Calculated properties

SiO2 on (111)-oriented Si (structure model 2), Si dangling bond (backed by three Si, a centre of the Pb family) near the interface, in the silicon, 1.1 Å away from interface 2 by HSE06 (remark: one site in one model) → net spin moment (charge state +1) 0.00 μB, length of the Si atom's shortest bond, to Si (charge state +1) 2.308 Å, intrinsic atomic orbital (IAO) charge of the Si atom (charge state +1) 0.27 e
silicon dangling bond backed by one atom each of germanium, oxygen and silicon with added bromine close to where HfO2/SiO2 meets Si0.75Ge0.25(001) strained to silicon, 0.6 Å into Si0.75Ge0.25 from interface 1 (top (001) face of Si0.75Ge0.25, in contact with SiO2) by HSE06 (remark: one site in one model) → net spin moment (charge state 0) 0.00 μB, length of the Br atom's shortest bond, to Si (charge state 0) 2.245 Å, intrinsic atomic orbital (IAO) charge of the Br atom (charge state 0) -0.20 e
Ru interstitial in hydrogenated amorphous silicon (a-Si:H, 10 at.% H), charge state +1, averaged over cells by r²SCAN (remark: a learned potential made the glass; a saddle is unconfirmed) → net spin moment (at the transition state of migration) 1 μB, distance from Ru to its nearest atom (at the transition state of migration) 2.27 Å, strain energy of the glass (at the transition state of migration) 1.61 eV
vacant O site near the interface of orthorhombic-phase Hf0.5Zr0.5O2(100) on amorphous SiO2, 5.7 Å from interface 1 in a-SiO2, coordinated by 2 Si by HSE06 (remark: one site in one model) → net spin moment (charge state 0) 0.00 μB, shortest distance across the vacancy, Si-Si (charge state 0) 2.38 Å